{"formula": "W₂TeS₃(112̄0) slab", "sg": "P3m1", "xc": "DFT (r2SCAN)", "surface energy [J/m2]": 1.5}
{"formula": "Ti₄MoC₅", "sg": "R3̄m", "xc": "DFT (r2SCAN)", "shear modulus [GPa]": 207, "Young's modulus [GPa]": 499}